Calculated properties

formula & system & theory & ⟨d(C–Si)⟩ (defect C, 3 neighbors, 64-site cell, 1 k-point) [Å] & total spin magnetic moment [μB] \\
\hline
c-elemental silicon & C–Te defect pair ($\mathrm{C_{Si}}$–$\mathrm{Te_{Si}}$), charge +1, C3v symmetry & r2SCAN & 1.926 & 1 \\